First-principles data

Calculations on a Cl atom occupying an O lattice site complexed with a N atom occupying an O lattice site in m-zirconia (charge 0, on the O site with 3 Zr at 2.05 to 2.16 Å and the O site with 4 Zr at 2.15 to 2.27 Å) with r2SCAN (remark: such values missed their lab check) yield an initial-state O 1s binding-energy shift from the perfect crystal (one atom 2.2 Å from the defect's centre) of 0.00 eV, an initial-state O 1s binding-energy shift from the perfect crystal (one atom 3.1 Å from the defect's centre) of -0.20 eV, an initial-state O 1s binding-energy shift from the perfect crystal (one atom 3.6 Å from the defect's centre) of -0.05 eV, an initial-state O 1s binding-energy shift from the perfect crystal (one atom 3.7 Å from the defect's centre, the lower in value of 2 sorts there) of -0.11 eV, an initial-state O 1s binding-energy shift from the perfect crystal (one atom 3.7 Å from the defect's centre, the higher in value of 2 sorts there) of 0.10 eV and an initial-state O 1s binding-energy shift from the perfect crystal (one atom 3.9 Å from the defect's centre, the 3rd highest in value of 3 sorts there) of -0.13 eV.
With ωB97M-V/SMD//B3LYP-D4 with no outer waters, we obtain for [TiO(C3H2O4)(H2O)3] in aqueous solution (distorted octahedral, singlet, ligand bound by 2 carboxyl O; ligand, in any protonation state: malonate) an intrinsic atomic orbital charge on Ti of 1.41 e, an intrinsic atomic orbital charge on the malonate ligand of -1.26 e, a mean intrinsic atomic orbital charge per water ligand of 0.16 e, an intrinsic atomic orbital charge on the oxo ligand of -0.63 e and an intrinsic atomic orbital charge on the most positive H of 0.449 e.
Calculations on tetragonal (P42/nmc) ZrO2 co-doped with Ga on 3.12% and Sc on 3.12% of the cation sites, with compensating vacancies on 1.56% of the O sites (stress-free, one quasi-random Zr30GaScO63 cell) with r²SCAN+rVV10 yield a density of 6.007 g/cm³ and an effective polar phonon frequency of 223 cm-1.
Calculations on SiH2I2 adsorbed on a clean amorphous InGaZnO4 surface (coverage 0.86 per nm², reacted: split into SiH2I (on O) and I (on Zn), 1 I-Si bond opened) with rev-vdW-DF2//r²SCAN+rVV10 (remark: not checked against measurements; one small patch, and a learned potential made the glass; other products may be lower) yield a reactive adsorption energy from the gas (negative if exothermic) of -2.88 eV.
Calculations on Ge on In's site in bixbyite In2O3 in Ia-3 (S6-symmetric In site, charge +1, no free-carrier scattering, 1e20 defects/cm³) with r²SCAN + T-matrix and Boltzmann transport (remark: this method missed its lab check on dopants that give free carriers; the defect's scattering is probably a little low) yield a mean phonon-defect scattering rate (0.5 THz) of 0.0079 ns⁻¹, a mean phonon-defect scattering rate (1 THz) of 0.12 ns⁻¹, a mean phonon-defect scattering rate (1.5 THz) of 0.63 ns⁻¹, a mean phonon-defect scattering rate (2 THz) of 2.2 ns⁻¹, a mean phonon-defect scattering rate (3 THz) of 19 ns⁻¹ and a mean phonon-defect scattering rate (4 THz) of 38 ns⁻¹.
With LC-ωPBE-D3(BJ)/SMD//B3LYP-D4, we obtain for the aqueous cleavage of the Si-Si bond of SiH(OH)-Si on an edge of a ten-atom cage cut from silicon and capped with H, as on a (100) face (a cluster model of silicon) by F⁻ (3 further explicit waters, etchant at 1 mol/L, associative path) (remark: this method missed its lab check) a Gibbs energy of the reactant complex relative to the separated reactants (25 °C) of 21.7 kJ/mol, a Gibbs energy of the first transition state relative to the separated reactants (Si-F forms, 25 °C) of 56.9 kJ/mol, a Gibbs energy of the first intermediate relative to the separated reactants (adduct, 25 °C) of 41.0 kJ/mol, a Gibbs energy of the second intermediate relative to the separated reactants (with the bond broken and a new group on the center, 25 °C) of 61.3 kJ/mol, a Gibbs energy of the third transition state relative to the separated reactants (H transfer, 25 °C) of 66.6 kJ/mol and a Gibbs energy of the product complex relative to the separated reactants (25 °C) of -19.4 kJ/mol.
Calculations on AlHI2 on Al/Co-terminated CoAl(110) with rev-vdW-DF2 (remark: this method missed its lab check; an adsorbate has partly split; some starts fell apart, so it may be short-lived) yield an adsorption energy (negative if bound) of -3.48 eV and a formation energy (against Al(s), HI(g) and H2(g)) of -4.90 eV.
With rev-vdW-DF2, we obtain for SiH adsorbed on the Ni (111) facet (remark: this method missed its lab check) a formation energy (against SiH4(g) and H2(g)) of -1.22 eV.
With r²SCAN+rVV10, we obtain for wurtzite ZnO with Mg on 66.7% of the cation sites ((0001) film at 0% biaxial strain, one quasi-random Mg32Zn16O48 cell) (remark: this method missed its lab check) an optical permittivity perpendicular to c of 3.18 and an optical permittivity along c of 3.25.
With r²SCAN+rVV10, we obtain for Zn on Al's site in In3AlAs4 in P-43m (an ordered alloy) a Bader charge of the Zn atom (defect charge -1) of 0.60 e.
With r²SCAN+rVV10, we obtain for the reaction HF(g) → HF(surface, split or whole) on AlN(10-10), with one OH on each top Al and one H on each top N, after adsorbing 1.1 HF per nm² (0.93 nm² cell) (remark: not checked against measurements; a rebuilt layer, which a real surface needn't reach; the starting surface has a lower form) a mean reaction energy (from zero up to this coverage) of -2.46 eV.
With r²SCAN+rVV10, we obtain for polar orthorhombic Hf0.5Zr0.5O2 (space group 29) with a cation-site Sn fraction of 6.25% ((001) film at +2% biaxial strain, one quasi-random Hf15Zr15Sn2O64 cell) a density of 7.976 g/cm³ and an effective polar phonon frequency of 285 cm-1.
With rev-vdW-DF2, we obtain for Ti(CH3CH(CH3)O)4 adsorbed on Al-terminated Al3Ti(110) precovered with 5.9 CH3 per nm² (1.87 nm² cell) (remark: this method missed its lab check on clean surfaces; an adsorbed state may be short-lived) an adsorption energy (negative if bound) of -0.77 eV.
With HSE06, we obtain for interstitial Cu in argutite (germanium dioxide) (in the lowest form on its migration path) (remark: the supercell may bias an open shell's anisotropy; not checked against measurements) a lowest principal value of the elastic dipole (positive if it expands the crystal) (charge +2, Fermi level at the valence band top) of 10.1 eV, a middle principal value of the elastic dipole (positive if it expands the crystal) (charge +2, Fermi level at the valence band top) of 22.8 eV and a highest principal value of the elastic dipole (positive if it expands the crystal) (charge +2, Fermi level at the valence band top) of 30.6 eV.
With a collision-limit estimate on ωB97M(2)//PBE0-D3(BJ), we obtain for the gas-phase reaction AlBr2 → AlBr + Br (remark: not checked against measurements) a log10 of an upper bound on the high-pressure rate constant in s⁻¹ (200 °C) of -9.2, a log10 of an upper bound on the high-pressure rate constant in s⁻¹ (300 °C) of -5.0 and a log10 of an upper bound on the high-pressure rate constant in s⁻¹ (400 °C) of -2.0.
With r²SCAN+rVV10, we obtain for a pseudomorphic Pt film on Au(100) a biaxial misfit strain (positive if stretched) (against its own fcc (100)) of 4.5 %.
With r²SCAN + one-dimensional multiphonon theory with HSE06 coupling, we obtain for interstitial Mo in m-hafnium oxide (net spin 0 μB at charge 0 and 1 μB at charge -1, in a metastable form at charge 0) (remark: a lower electronic state was found; such values missed their lab check badly, and real capture can be far faster) a direct multiphonon capture cross-section at 300 K (electron capture at charge 0) of 1.3e-16 cm².
Calculations on the reaction Ru(C6H6)(chd)* → Ru(cyclo[CH2CHCHCHCHCH])(C6H6)* + H* on Al-terminated RuAl(100) (chd: 1,3-cyclohexadiene) with RPBE//rev-vdW-DF2 (remark: the barrier may be too low, as DFT didn't follow the whole path) yield an energy of the transition state relative to the gas-phase reactant of 1.33 eV.
With ωB97M-V//PBE0-D3(BJ), we obtain for the gas-phase reaction Zn(OEt)2 + NH3 → Zn(NH2)(OEt) + EtOH (remark: not checked against measurements; the saddle lies below the separated products; the reactants first form a complex; the barrier from the reactants' complex may be much higher) an activation enthalpy at 298 K (one step, from separated reactants) of -5.6 kJ/mol, a Gibbs energy of activation at 298 K and 1 bar (one step, from separated reactants) of 40 kJ/mol, a Gibbs energy of activation at 500 K and 1 bar (one step, from separated reactants) of 71 kJ/mol and a Gibbs energy of activation at 700 K and 1 bar (one step, from separated reactants) of 101 kJ/mol.
Calculations on the band of the scissor of NH2 bonded to Si (one mode per cell) at the reacting site after the step N-H* + Hf(NEtMe)4 → N-Hf(NEtMe)3* + HNEtMe on NH2-functionalized (101) face of α-cristobalite SiO2 (4.9 groups/nm²) (1.6 nm² cell) with r²SCAN+rVV10 (remark: not checked against measurements; one of several forms of this termination; the product may have lower forms) yield an infrared intensity (per cell, field normal to the surface) of 11 km/mol.
With scalar-relativistic ωB97M-V, we obtain for the Sr–Hg pair (neutral atoms, isolated) (lowest electronic state found, spin-unrestricted) (remark: unlike r2SCAN's) a net number of unpaired spins (2.4 Å apart) of 0.00.
With LAK on r²SCAN geometries, we obtain for an O atom (bonded to 3 In and 1 Zn at 2.01 to 2.19 Å) in amorphous In-Ga-Zn oxide (In:Ga:Zn = 1:1:2) (defect-free, quenched sample 3) (remark: such values missed their lab check; a learned potential made the glass) a quadrupole coupling C_Q of ¹⁷O of -1.32 MHz.
With PBE0-D3(BJ)//ωB97X-D3(BJ), we obtain for the gas-phase dissociative ionization e⁻ + Te(iPr)F → Te(iPr) + F⁺ + 2 e⁻ (remark: not checked against measurements; a structure keeps a stray imaginary mode) a thermochemical threshold energy at 0 K of 20.91 eV.
Calculations on polar orthorhombic (Pca21) ZrO2 with Ti on 6.25% of the cation sites ((111) film at +1% biaxial strain, one quasi-random Zr30Ti2O64 cell) with PBEsol (remark: not checked against measurements) yield a mean static permittivity (at fixed strain) of 30.2, a static permittivity normal to the film (at fixed strain) of 29.2, a mean optical permittivity of 5.62, a static permittivity along the long axis a (at fixed strain) of 24.7, a static permittivity along b (at fixed strain) of 33.0 and a static permittivity along the polar axis c (at fixed strain) of 32.7.
Calculations on an O atom (bonded to 3 In and 1 Zn; 2.90 Å from the defect) at an O vacancy (charge 0; the missing O was bonded to 3 In and 1 Zn; nearest metals In at 2.0 Å, In at 2.4 Å, Zn at 2.6 Å, In at 2.8 Å and Zn at 3.4 Å) in non-crystalline In-Zn oxide of metal composition In:Zn = 1:1 with r2SCAN (remark: not checked against measurements; a learned potential made the glass; with the core hole its sign may differ) yield an initial-state O 1s binding-energy shift (relative to its element's mean in the defect-free film) of 0.20 eV and an initial-state O 1s binding-energy shift (relative to the same atom without the defect) of -0.12 eV.
With r2SCAN, we obtain for a near-interface O vacancy with 2 N substituted for 2 O beside it, for amorphous Al2O3 on amorphous InGaZnO4 (2.4 Å into the amorphous InGaZnO4 from interface 1) (remark: one site in one model; the glass itself may hold the carrier; a nearby site is lower; a lower state of another sort isn't counted; the defect moves or rebonds away from this site; includes a wider rearrangement of the stack; the same calculation in HSE06 missed its lab check) a transition level above valence band of amorphous InGaZnO4 (+4/+3) of 1.35 eV, a transition level above valence band of amorphous InGaZnO4 (+4/0) of 1.35 eV and a transition level above valence band of amorphous InGaZnO4 (+3/0) of 1.35 eV.
With r2SCAN, we obtain for S-phase MgCuAl2 (r2SCAN structure, axes a < c < b) a ballistic conductance per area (across the (111) plane) of 0.652 ×10¹⁵ S/m².
Calculations on the reaction CCHC* → CHC* + C* on Ru(0001) precovered with 3.9 CN per nm² (1.02 nm² cell) with optB88-vdW//rev-vdW-DF2 (remark: not checked against measurements; the layer rearranges into a higher form than its reference, and a lower one may exist) yield a reaction energy (each species adsorbed separately) of 0.29 eV.
Calculations on Hf0.5Zr0.5O2 in the tetragonal P42/nmc structure with Y replacing 6.25% of the cations, charge-balanced by vacancies on 1.56% of the O sites (clamped to the polar phase's (001) plane at -3% biaxial strain, in its own lowest orientation, one quasi-random Hf15Zr15Y2O63 cell) with HSE06 on r²SCAN+rVV10 geometries (remark: the same calculation in r2SCAN+rVV10 missed its lab check) yield an energy relative to the polar Pca21 film of -12.0 meV per formula unit.
With B2GP-PLYP-D3(BJ)//ωB97X-D3(BJ), we obtain for the gas-phase ion-pair formation e⁻ + GeF4(OMe2) → GeF3(OMe2)⁺ + F⁻ + e⁻ (remark: not checked against measurements) a thermochemical threshold energy at 0 K of 8.80 eV.
Calculations on monoclinic (P21/c) ZrO2 with La on 6.25% of the cation sites and compensating vacancies on 1.56% of the O sites (stress-free, one quasi-random Zr30La2O63 cell) with r²SCAN+rVV10 yield a mean Bader charge of La of 2.14 e, a mean Bader charge of Zr of 2.68 e and a mean Bader charge of O of -1.34 e.
Calculations on gaseous SiMe3(O2CH) (name: (formato)trimethylsilane) with ωB97M-V//ωB97X-D3(BJ) (remark: not checked against measurements; the ion is at best metastable) yield an adiabatic electron affinity of -0.90 eV and an anion vertical detachment energy of 1.34 eV.